| formula | space group | case | theory | remark | result | measured |
|---|---|---|---|---|---|---|
| CrPd₁₄Ag | P4/mmm | indium on the palladium site (site 1 of 5), site fraction 1/28 | DFT-r2SCAN | - | electronic density of states near the Fermi level (within about 0.4 eV) 1.137 states/eV per atom; spin polarization P close to the Fermi level 28.85 %; maximum spin magnetic moment on a single atom 3.466 Bohr magnetons | - |
| Ti2FeAl3 | P63/mmc | - | DFT-PBEsol | - | cell volume per atom 14 Å^3/atom | - |
| ordered CdSe₀.₇₅Te₀.₂₅ | Amm2 | neutral vacant cadmium site (next to 4 Se), 32-atom supercell, referenced to the pure elements | DFT-HSE06 | doubtful: it includes the strain energy of another functional's geometry | formation energy 4.2 eV | - |
| RbTaSBr4 | C2 | neutral Br-on-S antisite, 28-atom cell | r²SCAN+D3(BJ) | - | average outward displacement of the defect's nearest neighbors 0.535 Å; maximum atomic displacement in the host lattice 0.535 Å | - |
| delafossite PdCoO₂ | R3̄m | - | DFT-PBEsol | doubtful | mean Fermi speed 5.071 10⁵ m/s | - |
| (101) Fe₃B₂ surface | P4/mbm | d_slab = 5.0 Å | DFT-PBEsol | - | surface energy per unit area 3.2 J/m^2 | - |
| majindeite (Mg₂Mo₃O₈) | - | - | BEEF-vdW | doubtful: this method may have relaxed the cell to another structure than the given one | ΔEf -2.2 eV atom⁻¹ | - |
| (100) BaAl₂Ge₂ surface | I4/mmm | d_slab = 6.4 Å | DFT-HSE06 | doubtful | electronic density of states near the Fermi level (within about 0.2 eV) 0.307 states/eV per atom | - |
| MgW₄Ir₅ | P4/mmm | - | DFT-PBEsol | - | electronic density of states near the Fermi level (within about 0.2 eV) 0.462 states/eV per atom; Hill shear modulus 164.6 GPa; Young's modulus E in the Hill approximation 414.4 GPa; single-crystal elastic constant C11 612.4 GPa; single-crystal elastic constant C12 87.68 GPa; single-crystal elastic constant C13 197.3 GPa | - |
| ScSe₂ | P1̄ | - | r²SCAN+D3(BJ) | - | directionally averaged hole effective mass (harmonic mean) 0.405 m_e | - |
| Pb2FeTaO6 | I4/m | (100) surface, 5.6 Å film | DFT-HSE06 | not the ground state | maximum spin magnetic moment on a single atom 3.979 Bohr magnetons | - |
| Zr₂Pt₉Sn | P4/mmm | copper on the platinum site (site 2 of 4), site fraction 1/18 | r²SCAN+rVV10 | - | electronic density of states near the Fermi level (within about 0.4 eV) 0.268 states/eV per atom | - |
| In4AlN5 | Cm | - | DFT-PBEsol | - | cell volume per atom 14 Å^3/atom | - |
| Ba₂CuBiO₆ | I4/mmm | neutral vacant copper site, 40-atom supercell, referenced to the pure elements | DFT-r2SCAN | - | formation energy 4.9 eV | - |
| stannite Cu₂ZnGeTe₄ | - | manganese on the germanium site, site fraction 1/4 | r²SCAN+rVV10 | doubtful: the moment doesn't fit the electron count, so bands are partly filled on this k-mesh | net μ_spin per cell 3.859 Bohr magnetons; maximum spin magnetic moment on a single atom 4.244 Bohr magnetons | - |
| IrIn2O6 | P42/mnm | (001) surface, 19.7 Å film | DFT-r2SCAN | - | electronic density of states near the Fermi level (within about 0.2 eV) 0.226 states/eV per atom; spin polarization P close to the Fermi level 78.19 %; maximum spin magnetic moment on a single atom 1.217 Bohr magnetons | - |
| Cr₅S₈ | C2/m | neutral vacant chromium site (site 3 of 3), 26 atoms/cell | DFT-r2SCAN | not the ground state; doubtful: the cells may be in different spin or electronic states, so their differences needn't come from the stated change | electronic density of states near the Fermi level (within about 0.4 eV) 0.346 states/eV per atom; spin polarization P close to the Fermi level 92.55 % | - |
| ordered Cs₂TlRhBr₀.₅Cl₅.₅ | Pm | middle dopant pair | r²SCAN+SOC | doubtful: it includes the strain energy of another functional's geometry | E_int of the pair (< 0 for attraction) -0.002 eV | - |
| Hf₂CoAl₈ | Cmmm | tin on the aluminum site (site 1 of 3), site fraction 1/24 | DFT-r2SCAN | - | substitutional energy 1.1 eV | - |
| L12 MnNi3 | Pm-3m | In substituting for Mn, 1 in 8 | DFT-PBEsol | - | substitutional energy 0.2 eV | - |
| orthorhombic PtSi | Pnma | (110) surface, 4.5 Å film | DFT-PBEsol | - | workfunction 5.1 eV | PtSi (Pnma): work function 5.4 eV (300 K) |
| LaScO3 | P21/m | (001) surface, 6.4 Å film | DFT-r2SCAN | - | EA 1.5 eV | - |
| (101̄0) BaRh₂Sb surface | R3̄m | d_slab = 7.8 Å | EV93 | doubtful: the average over energy may be far from the value at the Fermi level itself, and can even change the other way | electronic density of states near the Fermi level (within about 0.2 eV) 0.561 states/eV per atom | - |
| ordered Hf₀.₆Ti₀.₄C | Immm | - | DFT-HSE06 | - | electronic density of states near the Fermi level (within about 0.4 eV) 0.102 states/eV per atom | - |